{"compound": "Ca2MnRe3O16", "space_group": "Cm", "method": "DD-r2SCANH+SOC", "computed E_g [eV]": 5.26}
{"compound": "VSiO3", "space_group": "C2/c, no. 15", "method": "PBEsol+DMFT", "remark": "not the ground state", "computed E_g [eV]": 3.05}